1. tetragonal FePt2In (space group P4/mmm, tetragonal): DFT (r2SCAN) (remark: not the ground state) lowest zone-center optical phonon frequency (negative if imaginary) 66.42 cm-1
2. tetragonal Pt4Pd3Si (space group I4/mmm, tetragonal), +2.25% shear strain between [110] and [001]: rev-vdW-DF2 near-Fermi-level density of states (DOS, window half-width ≈ 0.2 eV) 1.010 states/eV per atom
3. HgCd3S3Se (space group R3m): DFT-PBEsol heat of formation -0.51 eV/atom
4. AgAl2O3Br (space group Cm): DFT-PBEsol isotropic shear modulus μ (Hill approximation) 23.14 GPa, aggregate Young's modulus Y (VRH) 62.48 GPa, Poisson's ratio (Voigt–Reuss–Hill average) 0.350, longitudinal acoustic velocity (polycrystalline average) 4.659 km/s, polycrystalline transverse sound velocity 2.237 km/s
5. rhombohedral BiCrO3 (space group R-3c, rhombohedral): rVV10+U (remark: not the ground state) computed bandgap 0.43 eV [experimental value: BiCrO3 (C2/c): band gap 2.7 eV (approximate value)]
6. Fe3GeAl2 (space group P4/mmm): PBEsol+SOC near-Fermi-level density of states (DOS, window half-width ≈ 0.2 eV) 0.928 states/eV per atom, maximum local spin moment 0.617 Bohr magnetons, maximum absolute m_orb over all atomic sites 0.034 Bohr magnetons
7. tetragonal CsKNa2S2 (space group P4mm, tetragonal): DFT-PBEsol computed bandgap 2.31 eV
8. rhombohedral Ga2Al3N5 (space group R3m, rhombohedral): r2SCAN+D3(BJ)-ATM m_h* (harmonic average over directions) 0.591 m₀
9. D019 Mn3Ge, +2.4% biaxial strain in the (0001) plane: PET-OMat-S (machine-learned potential) (remark: without LO-TO splitting) highest Γ-point phonon frequency 266 cm-1
10. SnGeSeTe (space group P21/m), +2% uniaxial strain along [010], other dimensions held: DD-PBE0 (remark: doubtful: the step to a band edge, which was taken from another method's bands, may not hold here) computed bandgap 0.66 eV
11. RbZnAuS2 (space group Cmme): DFT-PBEsol polycrystalline transverse sound velocity 1.230 km/s, Debye temperature Θ_D from the average sound velocity 141.9 K
12. tetragonal Fe3Ni2 (space group I4/mmm, tetragonal): DFT (r2SCAN) mean atomic volume 11.3 Å³ per atom